{"compound": "Cr₃CsS₅", "space_group": "C2/m, no. 12", "method": "GGA-PBE", "calculated lowest direct bandgap [eV]": 0.21}
{"compound": "IrK₂BrF₅", "space_group": "Cmcm, no. 63", "method": "r2SCAN meta-GGA", "remark": "the magnetic order is undecided", "site magnetic moment (max.) [μB]": 0.30, "Js [T]": 0.00, "magnitude of the spin polarisation P at the Fermi energy [%]": 0.0, "energy by which FM order is favored over the best competing order [meV per magnetic atom]": -1}
{"compound": "ErSmLi₂Te₄", "space_group": "R3̄m, no. 166", "method": "optB86b-vdW", "remark": "4f moments left out", "net magnetic moment μ [μ_B/atom]": 0.00}
{"compound": "Mn₃P₄", "space_group": "C2/m, no. 12", "method": "r2SCAN meta-GGA", "net magnetic moment μ [μ_B/atom]": 0.00}